Simulation summary

PBEsol run on CoSi₂ (cobalt silicide), film, in (110) orientation,, ca. 9 Å thick, outermost silicon exchanged for titanium finished: N(E) within ~0.2 eV of EF = 0.637 states/eV per atom, spin polarisation near the Fermi level = 1.07 %, maximum local spin moment = 0.058 Bohr magnetons
vdW-DF-cx run on orthorhombic TiNbO₄ (titanium niobium oxide) [Cmmm, no. 65], (100) face, film thickness 6.6 Å finished: work function Φ = 4.8 eV
PBE run on TaNbC2 [P-6m2], (11-20) surface, 5.6 Å film finished: γ_surf = 2.1 J/m²
TPSS run on galena (PbS) finished: calculated largest spacing between adjacent energy levels near the Fermi level = 0.453 eV, calculated gap between the highest occupied and lowest unoccupied levels = 0.453 eV [experimental value: band gap = 0.4 eV (298 K)]
r2SCAN run on monoclinic ordered Hf₀.₂₅Ti₀.₇₅O₂ [Cm, no. 8], Nb atom occupying a Ti lattice site (Nb_Ti) (site 1 of 3), 1 in every 9 substituted finished: substitution energy = 1.4 eV
EAM (force field) run on monoclinic AgCu intermetallic [C2/m, no. 12], (001) face, film thickness 12.9 Å finished: γ_surf = 1.2 J/m²
MACE-MPA-0+D3(BJ) (machine-learned potential) run on SnGe2SiO8 [Pm] finished: atomic volume = 10 Å³ per atom
PBE run on InSb [P3m1] finished: a-axis length = 4.681 Å, cell parameter along the c axis = 7.700 Å